DFT results

An H atom (neighbours Zn at 1.66 Å (which has 3 O), Zn at 1.69 Å (3 O); nearest O at 2.62 and 2.89 Å) at interstitial H (charge -1; as H on metal; nearest metals Zn at 1.7 Å, Zn at 1.7 Å, Ga at 2.8 Å, Zn at 3.4 Å and Ga at 3.5 Å) in amorphous InGaZnO4 was studied in LAK on r²SCAN geometries (remark: such values missed their lab check, which had only other elements; a learned potential made the glass; usually not the lowest form at this charge; includes a lasting rearrangement of the glass), where its ²H quadrupole coupling C_Q (eQV_zz/h) equals 0.064 MHz and its asymmetry ηQ of the quadrupole coupling tensor equals 0.45.